DFT results

r2SCAN run on Ge in Fd-3m, ordered alloy with Be on 1 of 16 Ge sites, neutral Ge15Be cell of symmetry R3m, in tension along [111], other stresses relaxed finished: tensile Cauchy stress σ at a strain of 1% = 1.32 GPa, tensile Cauchy stress σ at a strain of 2.5% = 3.02 GPa, tensile Cauchy stress σ at a strain of 5% = 5.51 GPa, tensile Cauchy stress σ at a strain of 7.5% = 7.97 GPa, tensile Cauchy stress σ at a strain of 10% = 10.5 GPa, tensile Cauchy stress σ at a strain of 12.5% = 12.5 GPa